DFT results

At the DFT-HSE06 level, the Fr₂NaFeCl₆ (110) surface [Fm-3m] (14.6 Å thick film) shows a CBM depth below vacuum of 4.7 eV.